Calculated properties

compound, space group, system, method, remark, surface energy [J/m^2], lab value
Y2ZnAl (110) surface, No. 123, thickness t = 7.5 Å, WC, doubtful: it includes the strain energy of another functional's geometry, 1.36, -
CsBr2 (110) surface, No. 139, thickness t = 13.8 Å, HSE, -, 0.07, -
Ti2Mo3Si4, P21/c, "(010) surface, 13.2 Å film", r²SCAN, -, 2.25, -
BaNi3, R-3m, "(11-20) surface, 10.2 Å film", r2SCAN+rVV10, "doubtful: the cells may be in different spin or electronic states, so their differences needn't come from the stated change", 1.44, -
Ti2V3Si4 (010) surface, No. 14, thickness t = 12.8 Å, GGA-PBEsol, -, 2.76, -
NpI3, P63/m, "(0001) surface, 9.1 Å film", LDA+U, not the ground state; doubtful: it includes the strain energy of another functional's geometry, 0.38, -
Co4Cu, R-3m, "(10-11) surface, 6.4 Å film", MEAM (force field), -, 2.03, -
Sc3Mn2PdGe3 (010) surface, No. 38, thickness t = 5.6 Å, r²SCAN, not the ground state; doubtful, 1.76, -
Zr2Co2Al (100) surface, No. 127, thickness t = 3.4 Å, r²SCAN, -, 2.01, -
Li2HgSiSe4 (100) surface, No. 121, thickness t = 8.6 Å, HSE, -, 0.47, -
anatase TiO2 (101) surface, No. 141, thickness t = 3.5 Å, r2SCAN+D3(BJ)-ATM, -, 0.68, "TiO2 (anatase, I41/amd): mean surface energy 0.74 J/m² (anhydrous surface)"
SrSnS2, P21/m, "(100) surface, 12.6 Å film", GGA-PBEsol, -, 0.51, -
Na2Cu2ZrS4 (001) surface, No. 12, thickness t = 6.5 Å, SevenNet-0+D3(BJ) (machine-learned potential), -, 0.50, -
SrTaIr, P4/nmm, "(100) surface, 4.5 Å film", r²SCAN, -, 1.34, -
BaAgGaGe2 (100) surface, No. 119, thickness t = 9.2 Å, LDA, -, 0.86, -
Pb3SeTe2, Pmmn, "(010) surface, 12.7 Å film", PET-OMAD-S (machine-learned potential), -, 0.17, -
PtBi2Se (11-20) surface, No. 166, thickness t = 4.0 Å, HSE, doubtful: it includes the strain energy of another functional's geometry, 0.25, -
BaRh2B2, I4/mmm, "(101) surface, 7.3 Å film", HISS+SOC, doubtful: it includes the strain energy of another functional's geometry, 1.48, -
Co2TlSe2 (101) surface, No. 139, thickness t = 10.9 Å, GGA-PBEsol, -, 0.66, -
CdGa2SnO6 (001) surface, No. 15, thickness t = 8.3 Å, MACE-MPA-0 (machine-learned potential), -, 0.92, -
PdAuIn (11-20) surface, No. 166, thickness t = 4.4 Å, HSEsol+SOC, doubtful: it includes the strain energy of another functional's geometry, 0.94, -
MoNiCu, P-6m2, "(11-20) surface, 6.1 Å film", HISS, doubtful: it includes the strain energy of another functional's geometry, 2.69, -
Zn2NBr (100) surface, No. 33, thickness t = 6.2 Å, PET-OMAD-S (machine-learned potential), -, 0.50, -
Ni2AgCuIn8 (110) surface, No. 89, thickness t = 4.6 Å, HISS, doubtful: it includes the strain energy of another functional's geometry, 0.69, -
Ba2In3Bi2 (100) surface, No. 12, thickness t = 11.5 Å, HSE, doubtful: it includes the strain energy of another functional's geometry, 0.37, -
Ca6AgGa5 (010) surface, No. 65, thickness t = 7.7 Å, PET-OMat-S (machine-learned potential), -, 0.64, -
Pt2PdB, Cmcm, "(100) surface, 5.1 Å film", r2SCAN+SOC, doubtful: it includes the strain energy of another functional's geometry, 1.71, -
Ta2Nb2CrN5, I4mm, "(110) surface, 6.5 Å film", GGA-PBEsol, not the ground state; doubtful: the cell's symmetry or starting geometry may have kept it from a lower structure, 1.52, -
CsNaPo, P4/nmm, "(100) surface, 5.4 Å film", HSEsol, doubtful: it includes the strain energy of another functional's geometry, 0.21, -
Na5H4F, C2/m, "(100) surface, 9.7 Å film", optB88-vdW, doubtful: it includes the strain energy of another functional's geometry, 0.82, -
InGa4AsSb4 (100) surface, No. 44, thickness t = 6.5 Å, PET-MAD-S 1.6 (machine-learned potential), -, 0.58, -
BaYPt2 (110) surface, No. 123, thickness t = 7.5 Å, GGA-PBEsol, -, 0.84, -